First-principles data

Compound & Space group & Method & Result \\
\hline
Zr4Mn3Ir & P2/m & r2SCAN & formation energy per atom -0.3 eV/atom \\
Ca$_2$Ru$_2$Zn & No. 71 & r2SCAN & magnitude of C$_Q$(Ru) 221 MHz; position of the highest-frequency peak in the ruthenium NQR spectrum 66.3 MHz; principal EFG component V$_{zz}$ at the Zn site -8.87 ×10²¹ V/m²; η$_Q$(Zn) 0.64; magnitude of C$_Q$(Zn) 26.2 MHz; position of the highest-frequency peak in the zinc NQR spectrum 7.35 MHz \\
MgGeSe2 & P-3m1 & r2SCAN & hydrostatic pressure coefficient of the energy gap 4.0 meV/GPa; calculated slope of E$_g$ versus the natural logarithm of volume -0.25 eV; calculated derivative of the smallest direct gap with respect to ln V -0.25 eV; bulk modulus 63.4 GPa \\
Ca$_2$Ag$_2$Sn & No. 127 & r2SCAN & spectral extent of optical hyperbolicity 0.00 eV; average interband contribution to Im(ε) in the 800–2500 nm range 35 \\
scheelite-type KReO$_4$ & - & r2SCAN & ratio of bulk to shear moduli (K/G) 1.85; v$_l$ 3.04 km/s; v$_t$ 1.70 km/s; average acoustic velocity 1.90 km/s; Θ$_D$ 220 K; κ$_{min}$ 0.54 W/m-K \\
MgZr$_5$In$_6$ & No. 12 & r2SCAN & CIELAB lightness L* 76; CIELAB red-green coordinate a* 1; b* value 1; colour coordinate C* (CIELAB) 2 \\
Zn$_3$GaAl & No. 12 & r2SCAN & R(450 nm) 85 %; R(550 nm) 83 %; R(633 nm) 83 %; R(650 nm) 82 % \\
La$_5$Co$_3$ & No. 2 & r2SCAN & formation energy per atom 0.0 eV/atom \\
NbBS & No. 164 & r2SCAN+rVV10 & volume per atom 14 Å³ per atom \\
Ba$_4$Y$_2$Cu$_6$NiO$_{15}$ & No. 8 & r2SCAN+U & elastic tensor component C$_{44}$ 28.1 GPa; elastic tensor component C$_{55}$ 53.0 GPa; elastic tensor component C$_{66}$ 90.4 GPa; elastic tensor component C$_{15}$ 0.0 GPa; elastic tensor component C$_{25}$ 0.0 GPa; elastic tensor component C$_{35}$ 0.0 GPa \\
Lu$_2$MgWO$_6$ & No. 1 & r2SCAN+U & m*$_{DOS}$ (electrons) 11 m0; electron effective density of states (Nc) at room temperature 9.4e+20 cm⁻³; energy separation to the next conduction band of the same spin 0.82 eV; hole effective mass m$_h$* 13 m0; m$_{dh}$* 13 m0; 300 K effective density of valence-band states N$_V$ 1.1e+21 cm⁻³ \\
Nb$_2$V$_4$Sn$_3$C$_3$ & No. 15 & r2SCAN & Nb 4d orbital occupancy per atom 4.2; niobium 4d band centre (filled states only, Fermi level at zero) -3.43 eV; V 3d orbital occupancy per atom 3.9; vanadium 3d band centre (filled states only, Fermi level at zero) -2.36 eV; Sn 5s orbital occupancy per atom 1.4; tin 5s band centre (filled states only, Fermi level at zero) -7.95 eV \\
YSc5As6 & C2/m & HSE06 & calculated E$_g$ 0.0 eV \\
In3Ga4Ge2 & P-62m & r2SCAN & imaginary part of the dielectric constant due to interband transitions at 0.5 eV 141; imaginary part of the dielectric constant due to interband transitions at 0.75 eV 90; imaginary part of the dielectric constant due to interband transitions at 1 eV 112; imaginary part of the dielectric constant due to interband transitions at 1.25 eV 78; imaginary part of the dielectric constant due to interband transitions at 1.5 eV 74; imaginary part of the dielectric constant due to interband transitions at 2 eV 38 \\
V$_4$Fe$_3$Ru & No. 123 & r2SCAN & magnetization 0.37 T; spin polarization ratio at the Fermi level 41 % \\
ZrTi2Te4 & C2/m & r2SCAN+rVV10 & mean Bader basin volume V$_{Bader}$ of Zr 15.9 Å³; mean Bader basin volume V$_{Bader}$ of Ti 12.0 Å³; mean Bader basin volume V$_{Bader}$ of Te 35.0 Å³ \\
CaMgInGa & No. 216 & r2SCAN & Ga 4p orbital occupancy per atom 2.6; gallium 4p band centre (filled states only, Fermi level at zero) -2.32 eV \\
La2RuIn & Cmcm & r2SCAN & PDOS(E$_F$) of lanthanum 5d orbitals per eV per atom of La 0.87; PDOS(E$_F$) of lanthanum 4f orbitals per eV per atom of La 0.092; PDOS(E$_F$) of ruthenium 4d orbitals per eV per atom of Ru 0.45; PDOS(E$_F$) of indium 5s orbitals per eV per atom of In 0.063; PDOS(E$_F$) of indium 5p orbitals per eV per atom of In 0.83 \\
ZrTeS$_2$ & No. 11 & r2SCAN+rVV10 & centre of gravity of the occupied S 3p states with respect to the top of the valence band -3.53 eV \\
Ca$_3$(PO$_4$)$_2$ & No. 166 & r2SCAN shifted to the HSE06 gap & photon energy hν at the 1 per micron onset of direct absorption 7.75 eV; calculated E$_{onset}$ − E$_g$ 0.27 eV; photon energy hν at the 10 per micron onset of direct absorption 7.93 eV; α$_{direct}$ at λ = 589 nm 0.00 per μm; limiting efficiency of a 0.5-micrometre-thick solar cell based on the direct absorption spectrum 0.0 % \\
AuBi$_3$ & No. 11 & r2SCAN+rVV10 & R(450 nm) 73 %; R(550 nm) 73 %; R(633 nm) 75 %; R(650 nm) 75 % \\
Na$_2$AmF$_6$ & No. 2 & r2SCAN shifted to the HSE06 gap & static refractive index n(0) 1.58; electronic part of the relative permittivity (ε$_{el}$) 2.50; index of refraction n for 589 nm light 1.61; Δn (long-wavelength limit) 0.034; Δn at 589 nm 0.038; V$_d$ 27 \\
Rb$_3$Ag$_2$SnCl$_9$ & No. 164 & r2SCAN+rVV10 & DOS at E$_F$ with SOC 0.06 per eV per atom \\
KSiSe$_3$ & No. 2 & r2SCAN+rVV10 & CB effective mass m$_e$* at 20° from the a* direction 0.41 m0; m$_e$* at 19° from [1−10] 1.2 m0; electron effective mass at 16° from c* 4.3 m0 \\